DFT results

| formula | space group | theory | remark | result |
|---|---|---|---|---|
| BiF6In | No. 148 | r²SCAN | - | hole effective mass (harmonic mean over directions) 1.538 m_0; G_H 13.36 GPa; polycrystalline Young's modulus (Hill) 28.29 GPa; C11 22.57 GPa; C12 -6.90 GPa |
| AuCaCsTe2 | No. 67 | PBEsol | - | hole effective mass (harmonic mean over directions) 0.859 m_0 |
| Br4Cu2KTl | No. 23 | r²SCAN | - | hole effective mass (harmonic mean over directions) 2.094 m_0; Γ-point frequency of the computational cell's topmost phonon branch 299.4 cm-1 |
| Al3BaGaO8Sr | No. 143 | r²SCAN+D4 | doubtful | hole effective mass (harmonic mean over directions) 2.351 m_0 |